Calculated properties

When RuCo2Ni2Al5 in R3m is calculated with PET-OMat-S (machine-learned potential), the E_form is -0.62 eV per atom. We ran r²SCAN+rVV10 on Sn2GeCuSe4 in Pm, no. 6 and found that its E_form is -0.29 eV per atom.